According to PBEsol, trigonal MgZn5O6 in P3m1, #156 has a directional harmonic mean hole mass ⟨1/m_h*⟩⁻¹ of 0.577 m0.

According to PBEsol, rhombohedral K4HgP2 in R-3m, #166 (remark: doubtful) has a directional harmonic mean hole mass ⟨1/m_h*⟩⁻¹ of 2.244 m0.

At the PET-OMAD-S (machine-learned potential) level, tetragonal TiCoGa5 in P4/mmm, #123 (under uniaxial strain of +2% in the [001] direction, other dimensions fixed) shows a strain-induced change in total energy of 2.713 meV atom⁻¹ and a stress along the uniaxial loading direction (positive for tension) of 2.807 GPa.

According to SevenNet-l3i5 (machine-learned potential), monoclinic HfGeO4 in Pc, #7 (remark: without LO-TO splitting) has an ω_max(Γ) of 757 cm-1.